Compound	System	Functional	Result
gas-phase silyl group transfer between MoCl₅ and SiHCl₃ producing Mo(SiCl₃)Cl₄ and HCl	-	ωB97M-V//ωB97X-D3(BJ)	κ_Eckart (highest TS, 100 °C) 1.3; κ_Eckart (highest TS, 200 °C) 1.2; κ_Eckart (highest TS, 300 °C) 1.1; κ_Eckart (highest TS, 400 °C) 1.1
the gas-phase silylation Ru(C2H5)Cp(CO)2 + SiHCl3 → Ru(SiCl3)Cp(CO)2 + C2H6	-	ωB97M-V//ωB97X-D3(BJ)	κ_Eckart (highest TS, 100 °C) 1; κ_Eckart (highest TS, 200 °C) 1; κ_Eckart (highest TS, 300 °C) 1; κ_Eckart (highest TS, 400 °C) 1
gas-phase abstraction Ru(C2H5)Cp(CO)2 + NH2 → Ru(C2H4)Cp(CO)2 + NH3	-	ωB97M-V//ωB97X-D3(BJ)	κ_Eckart (highest TS, 100 °C) 5.4; κ_Eckart (highest TS, 200 °C) 2.8; κ_Eckart (highest TS, 300 °C) 2; κ_Eckart (highest TS, 400 °C) 1.7
the gas-phase addition WO2Cl2 + NH3 → WO(NH2)(OH)Cl2	-	ωB97M-V//ωB97X-D3(BJ)	κ_Eckart (highest TS, 100 °C) 4; κ_Eckart (highest TS, 200 °C) 2.2; κ_Eckart (highest TS, 300 °C) 1.7; κ_Eckart (highest TS, 400 °C) 1.5
exchange reaction MoBr₄(g) + SiH₂Cl₂(g) → MoBr₃Cl(g) + SiH₂BrCl(g)	-	ωB97M-V//ωB97X-D3(BJ)	κ_Eckart (highest TS, 100 °C) 1; κ_Eckart (highest TS, 200 °C) 1; κ_Eckart (highest TS, 300 °C) 1; κ_Eckart (highest TS, 400 °C) 1
gas-phase Si₂H₆ activation by Ir(acac)(CO)₂ via oxidative addition to form Ir(SiH₃)₂(acac)(CO)₂	acac: acetylacetonate	ωB97M-V//ωB97X-D3(BJ)	κ_Eckart (highest TS, 100 °C) 1; κ_Eckart (highest TS, 200 °C) 1; κ_Eckart (highest TS, 300 °C) 1; κ_Eckart (highest TS, 400 °C) 1
gas-phase reaction between Zn(CH₃)₂ and atomic H yielding Zn(CH₂)(CH₃) and H₂ by abstraction	-	ωB97M-V//ωB97X-D3(BJ)	κ_Eckart (highest TS, 100 °C) 3.9; κ_Eckart (highest TS, 200 °C) 2.3; κ_Eckart (highest TS, 300 °C) 1.7; κ_Eckart (highest TS, 400 °C) 1.5
the gas-phase ligand exchange Ni(CH2CHCH2)Cp + AlH3 → NiHCp + AlH2(CH2CHCH2)	-	ωB97M-V//ωB97X-D3(BJ)	Eckart tunneling enhancement factor at 100 °C for the highest TS of the reaction on the triplet surface 1; Eckart tunneling enhancement factor at 200 °C for the highest TS of the reaction on the triplet surface 1; Eckart tunneling enhancement factor at 300 °C for the highest TS of the reaction on the triplet surface 1; Eckart tunneling enhancement factor at 400 °C for the highest TS of the reaction on the triplet surface 1
gas-phase reaction Al(CH3)3 + HOSiH2OSiH2OH → Al(OSiH2OSiH2OH)(CH3)2 + CH4	second reactant: a molecular model of a pair of neighbouring silanols; surface modeled: silica	ωB97M-V//ωB97X-D3(BJ)	κ_Eckart (highest TS, 100 °C) 1; κ_Eckart (highest TS, 200 °C) 1; κ_Eckart (highest TS, 300 °C) 1; κ_Eckart (highest TS, 400 °C) 1
the gas-phase silylation SiH(N(CH3)2)3 + SiH4 → CH3N(CH3)Si(N(CH3)2)(SiH3)N(CH3)CH3 + H2	-	ωB97M-V//ωB97X-D3(BJ)	κ_Eckart (highest TS, 100 °C) 5.8; κ_Eckart (highest TS, 200 °C) 2.5; κ_Eckart (highest TS, 300 °C) 1.8; κ_Eckart (highest TS, 400 °C) 1.5
the gas-phase abstraction SiH3N(CH3)2 + CH3 → SiH3N(CH2)(CH3) + CH4	-	ωB97M-V//ωB97X-D3(BJ)	κ_Eckart (highest TS, 100 °C) 5.8; κ_Eckart (highest TS, 200 °C) 2.8; κ_Eckart (highest TS, 300 °C) 2; κ_Eckart (highest TS, 400 °C) 1.7
gas-phase reaction MoH2Cp2 + Si(OH)2(OSiH3)2 → MoH(OSi(OH)(OSiH3)2)Cp2 + H2	second reactant: a molecular model of a geminal silanol; surface modeled: silica	ωB97M-V//ωB97X-D3(BJ)	κ_Eckart (highest TS, 100 °C) 1.2; κ_Eckart (highest TS, 200 °C) 1.1; κ_Eckart (highest TS, 300 °C) 1.1; κ_Eckart (highest TS, 400 °C) 1.1